First-principles data

trigonal V2ScKCs2O8 (P3m1) / PBE / ΔEf -2.57 eV per atom
GeSi9 (Cm) / HSE06@PBE / calculated widest DOS gap near the Fermi level EF 1.087 eV / calculated energy gap between occupied and unoccupied states 1.087 eV
orthorhombic Si3C (Imm2) / r2SCAN / polycrystalline longitudinal sound velocity 9.890 km s⁻¹ / vt (polycrystal) 5.959 km s⁻¹ / θD^el 798.2 K
PdNi (C2/m), (001) surface, 17.3 Å film / EAM (force field) / specific surface energy 1.81 J m-2